At the PBEsol+SOC level, TlHf2C (space group P63/mmc) shows a relative increase in electrical resistivity with temperature at 300 K of 0.38 % per K, a volume resistivity at 77 K of 2.0 μΩ cm, a lowest 8 nm nanowire resistivity among the three axes at 300 K of 19 μΩ cm, a 300 K current-weighted mean free path of conduction electrons of 18 nm, a Drude scattering time τ at 300 K of 26 fs and an electronic part of the thermal conductivity at 300 K derived from the electrical resistivity via the W–F law of 59 W/m·K. According to DFT-r2SCAN, InNi2Nd (space group Pmma) has a relative increase in electrical resistivity with temperature at 300 K of 0.35 % per K, a volume resistivity at 77 K of 4.6 μΩ cm, a lowest 8 nm nanowire resistivity among the three axes at 300 K of 34 μΩ cm, a 300 K current-weighted mean free path of conduction electrons of 7.4 nm, a Drude scattering time τ at 300 K of 14 fs and an electronic part of the thermal conductivity at 300 K derived from the electrical resistivity via the W–F law of 30 W/m·K.